Q: What does mBEEF give for Pd2CuAl [Pmmm]?
A: The volume is 13.4 Å^3/atom.

Q: What does PBEsol give for RbLiGeF6 (11-20) [P312] (thickness t = 10.4 Å)?
A: The specific surface energy is 0.60 J m-2.